First-principles data

NbSi3C4 (space group R3m) by PET-MAD-S 1.6 (machine-learned potential) -> K_0 204 GPa
KTl2Bi3S6 (space group C2/m) by MACE-MPA-0 (machine-learned potential) -> K_0 39 GPa
rock-salt LiCl (space group Fm-3m) by DFT-r2SCAN -> K_0 36 GPa [experiment: bulk modulus = 29.7 GPa (ultrasonic)]
Y7ScIn4N12 (space group I4/mmm) by MACE-MPA-0+D3(BJ) (machine-learned potential) -> K_0 158 GPa